compound, symmetry, system, theory, remark, result
HfTi2SiO8, Pm, "under uniaxial strain of +3% in the [010] direction, other dimensions fixed", MACE-MPA-0+D3(BJ) (machine-learned potential), -, "energy relative to the unstrained cell 11.62 meV/atom; uniaxial stress, positive in tension 11.76 GPa"
titanium orthosilicate, P2, "(100) biaxial strain, ε = -3%", rigid-ion Morse (force field), -, "energy relative to the unstrained cell 5.308 meV/atom; mean in-plane stress, positive in tension -1.915 GPa"
rocksalt magnesia, -, "(111) biaxial strain, ε = -2.4%", rigid-ion Morse (force field), -, "energy relative to the unstrained cell 12.54 meV/atom; mean in-plane stress, positive in tension -9.143 GPa"
chalcopyrite copper gallium selenide, I-42d, "(001) biaxial strain, ε = +1.6%", PBEsol, -, "energy relative to the unstrained cell 2.717 meV/atom; mean in-plane stress, positive in tension 1.287 GPa"
Hf3ZrN2, Amm2, +0.75% biaxial strain in the (100) plane, SevenNet-l3i5 (machine-learned potential), -, "energy relative to the unstrained cell 1.500 meV/atom; mean in-plane stress, positive in tension 2.024 GPa"
Sn2SiGe7C10, C2, +2.25% shear strain between [100] and [001], PET-OMat-S+D3(BJ) (machine-learned potential), -, energy relative to the unstrained cell 3.613 meV/atom; shear stress 3.949 GPa
Al2Se2ClBr, Pmm2, "+2.4% biaxial strain in the (001) plane, other dimensions held", PBEsol+D3(BJ), -, "energy relative to the unstrained cell 10.09 meV/atom; mean in-plane stress, positive in tension 3.260 GPa"
W3Mo5N8, C2/m, uniaxially strained by +1% along [001], PET-OMat-S (machine-learned potential), -, "energy relative to the unstrained cell 1.489 meV/atom; uniaxial stress, positive in tension 4.494 GPa"
Li2TaNbO6, R3, "under biaxial strain of +2% in the (0001) plane, other dimensions fixed", SevenNet-l3i5+D3(BJ) (machine-learned potential), -, "energy relative to the unstrained cell 6.725 meV/atom; mean in-plane stress, positive in tension 4.832 GPa"
beryllium dichloride, P-3m1, "under uniaxial strain of +1.6% in the [1-100] direction, other dimensions fixed", PBE+D3(BJ), -, "energy relative to the unstrained cell 1.445 meV/atom; uniaxial stress, positive in tension 1.605 GPa"
rhenium ditelluride, Pa-3, "(110) biaxial strain, ε = +1.6%", CHGNet 0.3.0 (machine-learned potential), -, "energy relative to the unstrained cell 5.808 meV/atom; mean in-plane stress, positive in tension 2.443 GPa"
GeSiO4, C2, +1.5% biaxial strain in the (001) plane, PET-MAD-S 1.6 (machine-learned potential), -, "energy relative to the unstrained cell 1.533 meV/atom; mean in-plane stress, positive in tension 1.068 GPa"
BaPbTi2O6, Pmm2, "+3% biaxial strain in the (100) plane, other dimensions held", MACE-MPA-0 (machine-learned potential), -, "energy relative to the unstrained cell 11.22 meV/atom; mean in-plane stress, positive in tension 3.870 GPa"
ScInO3, R3c, -4.5% biaxial strain in the (0001) plane, r2SCAN, -, "energy relative to the unstrained cell 55.81 meV/atom; mean in-plane stress, positive in tension -16.64 GPa"
InGa5Sc2N8, P-42m, uniaxially strained by +2% along [001], r2SCAN+rVV10, -, "energy relative to the unstrained cell 2.075 meV/atom; uniaxial stress, positive in tension 2.728 GPa"
TaNbRu2, P4/mmm, "(001) biaxial strain, ε = -1.6%", PBEsol, doubtful, energy relative to the unstrained cell 7.669 meV/atom